The initial uptake of (tert-butyl)phosphine with no inhibitor on unpassivated Si(100) with a p(2×2) asymmetric-dimer structure compared to a-HfO2 with 6.7 OH sites per square nanometer (precursor at 10 Pa) was studied in transition-state theory on rev-vdW-DF2//r²SCAN+rVV10 (no better than guessing on published processes) (remark: this method missed its lab check on sticking probabilities; first steps on ideal surfaces, not a film's selectivity; one patch of a glass that a learned potential made; the limits are for a further step that takes 1 s or no time; this approach missed its lab check on selectivity; uptake on bare Si may be too low), where its lower limit of log₁₀[r_uptake(bare Si)/r_uptake(HfO2)] at 400 °C equals 3.2, its lower limit of log₁₀[r_uptake(bare Si)/r_uptake(HfO2)] at 500 °C equals 2.4, its lower limit of log₁₀[r_uptake(bare Si)/r_uptake(HfO2)] at 600 °C equals 2.1, its upper limit of log10 selectivity (ratio of uptake rates) for bare Si over HfO2 at 400 °C equals 15.1, its upper limit of log10 selectivity (ratio of uptake rates) for bare Si over HfO2 at 500 °C equals 13.8 and its upper limit of log10 selectivity (ratio of uptake rates) for bare Si over HfO2 at 600 °C equals 12.8.